{"compound": "an O vacancy near the interface of GeO2 on Ge(001)", "system": "0.8 Å into the Ge from interface 2, at a site bonded to 2 Ge", "method": "HSE06", "remark": "one site in one model; this method missed its lab check", "isotropic 73Ge hyperfine splitting constant of the atom bearing the most spin density, in the -1 charge state [MHz]": -200.9}